Task: estimate the rev-vdW-DF2 result for an ordered monolayer of the alcohol C18H38O (R-OH → RO* + H*, R = octadecyl, H* on a surface anion) on uncoated rutile-phase SnO₂(110) (remark: this kind of calculation missed its lab check; sensitive to the slab's thickness; at one density or more, protons moved, so the layer isn't quite the equation's product).
Answer: SAM packing density with the lowest energy per adsorbate (2.33 vs 3.11 vs 4.66) 2.33 molecules/nm²

Task: estimate the r²SCAN+rVV10 on rev-vdW-DF2 geometries result for an ordered monolayer of the phosphonic acid C18H39O3P (R-PO(OH)2 → RPO3H* + H*, R = octadecyl, H* on a surface anion) on bare β-Ga2O3(010) (remark: this kind of calculation missed its lab check; at one density or more, protons moved, so the layer isn't quite the equation's product; at one density or more, includes a rearrangement of the surface).
Answer: SAM packing density with the lowest energy per adsorbate (1.46 vs 2.91 vs 4.37) 1.46 molecules/nm²

Q: What does BEEF-vdW on rev-vdW-DF2 geometries give for an ordered monolayer of the sulfonic acid C10H5F17O3S (R-SO3H → RSO3* + H*, R = 1H,1H,2H,2H-perfluorodecyl, H* on a surface anion) on bare (101)-oriented anatase TiO₂ substrate (remark: this kind of calculation missed its lab check)?
A: The SAM packing density with the lowest energy per adsorbate (2.07 vs 2.58 vs 3.45) is 3.45 molecules/nm².

Q: What does rev-vdW-DF2 give for an ordered monolayer of the thiol C7H8S (R-SH → RS* + ½ H2, R = benzyl) on unmodified iridium (111) (remark: this kind of calculation missed its lab check)?
A: The SAM packing density with the lowest energy per adsorbate (3.93 vs 4.49 vs 5.24) is 3.93 molecules/nm².